Computed values

crystal & symmetry & functional & remark & result \\
\hline
InGa3P2Sb2 & P-4m2 & DFT-HSE06 & without LO-TO splitting & maximum zone-center phonon frequency (no LO-TO splitting) 333 cm-1 \\
Hg$_{2}$PI$_{2}$ & P-1, #2 & HSE06+D3(BJ) & - & speed of sound (shear waves, polycrystal) 1.200 km s⁻¹; Debye characteristic temperature from elastic data 126.6 K \\